Computed values

r2SCAN gives rhombohedral InGeTe2 (10-17) [R-3m] a γ_surf of 0.22 J m⁻².
r2SCAN gives hexagonal SrPd2In (10-13) [P63/mmc] a γ_surf of 0.86 J m⁻².
r2SCAN predicts that tetragonal CaPdF4 (100) [I4/mcm] has a γ_surf of 0.48 J m⁻².
r2SCAN predicts that monoclinic Ta18PtGe11 (20-1) [C2] has a γ_surf of 1.90 J m⁻².
r2SCAN predicts that tetragonal TiAu4 (231) [I4/m] has a γ_surf of 1.28 J m⁻².
r2SCAN predicts that gamma-zirconium monohydride (100) has a γ_surf of 1.88 J m⁻².
r2SCAN predicts that tetragonal PbMg7Hg4Zn4S16 (100) [I-4] has a γ_surf of 0.49 J m⁻².
r2SCAN gives the (11-1) surface plane of monoclinic Ti12Sn3O28(CO4) [C2] a γ_surf of 0.88 J m⁻².
r2SCAN predicts that hexagonal CaNi5 (11-20) [P6/mmm] (non-spin-polarized) has a γ_surf of 1.95 J m⁻².
r2SCAN gives the (110) surface of Sc3AuN [Pm-3m] a γ_surf of 1.57 J m⁻².
r2SCAN predicts that tetragonal Sc4TiCo5 (110) [P4/mmm] has a γ_surf of 1.94 J m⁻².
r2SCAN gives the (111) surface of Sr2AgZn [Amm2] a γ_surf of 0.54 J m⁻².
r2SCAN gives the (102) surface of Cu2GaAlSe4 [I-4] a γ_surf of 0.51 J m⁻².
r2SCAN+U+rVV10 gives monoclinic Zn2V4O9 (001) [C2/c] a γ_surf of 0.95 J m⁻².
r2SCAN gives triclinic LaY17Ir6O36 (001) [P1] a γ_surf of 1.26 J m⁻².
r2SCAN+rVV10 predicts that rhombohedral Bi2GeSe4 (0001) [R-3m] has a γ_surf of 0.15 J m⁻².
r2SCAN gives tetragonal ZrTe4 (100) [I41/a] a γ_surf of 0.19 J m⁻².
r2SCAN+rVV10 predicts that tetragonal HgInGaSe4 (102) [I-4] has a γ_surf of 0.55 J m⁻².
r2SCAN+rVV10 gives tetragonal Rh2MoO6 (210) [P42/mnm] a γ_surf of 1.68 J m⁻².
r2SCAN+rVV10 predicts that hexagonal BaCu2Zn3 (30-31) [P6/mmm] has a γ_surf of 0.94 J m⁻².
r2SCAN gives cubic Pb15BiTe16 (100) [Im-3m] a γ_surf of 0.22 J m⁻².
r2SCAN gives orthorhombic MoRu2 (010) [Cmcm] a γ_surf of 2.61 J m⁻².
r2SCAN predicts that tetragonal CaMg8Be7Te16 (100) [I-4] (remark: perhaps lowered by a distortion) has a γ_surf of 0.60 J m⁻².
r2SCAN gives the (211) surface of MnFe8 [I4/mmm] a γ_surf of 2.54 J m⁻².